Computed values

Calculations on MnCo4Pd (P2/m) with optB88-vdW yield a DOS near E_F (about ±0.2 eV) of 0.912 states/eV per atom, a spin polarization near E_F of -56.21 % and a largest atomic spin magnetic moment of 3.340 μB. Calculations on Ti2NbC (C2/m) with rev-vdW-DF2 yield a DOS near E_F (about ±0.2 eV) of 0.844 states/eV per atom and a mean magnitude of the group velocity on the Fermi surface of 3.094 10⁵ m/s. With DFT-HSE06, we obtain for Mg2Pd2Al (Immm) (uniaxially strained by +1.5% along [001]) a DOS near E_F (about ±0.2 eV) of 0.329 states/eV per atom, an energy difference ΔE with respect to the unstrained lattice of 0.580 meV atom⁻¹ and a uniaxial stress σ (positive in tension) of 1.137 GPa. Calculations on Sc3Sb2Se (Immm) with optB86b-vdW yield a DOS near E_F (about ±0.2 eV) of 0.391 states/eV per atom. Calculations on CdI2-type PdTe2 (uniaxially strained by +2% along [11-20]) with DFT-r2SCAN yield a DOS near E_F (about ±0.2 eV) of 0.463 states/eV per atom, a mean magnitude of the group velocity on the Fermi surface of 6.463 10⁵ m/s, an energy difference ΔE with respect to the unstrained lattice of 2.633 meV atom⁻¹ and a uniaxial stress σ (positive in tension) of 1.699 GPa. Calculations on NiAs-type PtSn (P63/mmc) (+1.6% biaxial strain in the (11-20) plane) with DFT-r2SCAN yield a DOS near E_F (about ±0.2 eV) of 0.362 states/eV per atom, a mean magnitude of the group velocity on the Fermi surface of 9.866 10⁵ m/s, an energy difference ΔE with respect to the unstrained lattice of 6.204 meV atom⁻¹ and an average in-plane stress (tensile positive) of 2.956 GPa. With DFT-HSE06, we obtain for BaPdLi2 (R-3m) (same cell size and shape as BaPdAg2) a DOS near E_F (about ±0.2 eV) of 0.500 states/eV per atom and a mean magnitude of the group velocity on the Fermi surface of 4.344 10⁵ m/s. With DFT-PBEsol, we obtain for SrMgPdGe2 (I-4m2) (+1.5% [100]/[001] shear strain) a DOS near E_F (about ±0.2 eV) of 0.335 states/eV per atom, an energy difference ΔE with respect to the unstrained lattice of 0.716 meV atom⁻¹ and a shear stress component of 0.749 GPa. Calculations on HfRh2Zn (Fm-3m) (same cell size and shape as HfAu2Zn) with DFT (LDA) yield a DOS near E_F (about ±0.2 eV) of 0.367 states/eV per atom and a mean magnitude of the group velocity on the Fermi surface of 3.746 10⁵ m/s. With HSE03, we obtain for V4InZnC2 (P-6m2) a DOS near E_F (about ±0.2 eV) of 0.374 states/eV per atom. Calculations on TiTa2Si2 (P4/mbm) with SCAN yield a DOS near E_F (about ±0.2 eV) of 0.261 states/eV per atom. With MS-PBEl, we obtain for FeAlGe (P4/nmm) a DOS near E_F (about ±0.2 eV) of 0.530 states/eV per atom.